| compound | theory | remark | upper limit of log10 k∞ (k∞ in s⁻¹) at 200 °C | upper limit of log10 k∞ (k∞ in s⁻¹) at 300 °C | upper limit of log10 k∞ (k∞ in s⁻¹) at 400 °C |
|---|---|---|---|---|---|
| gas-phase reaction BiH2(OSiMe3) → BiH2 + OSiMe3 | a collision-limit estimate on PBE0-D3(BJ) | not checked against measurements | -13.0 | -7.5 | -3.7 |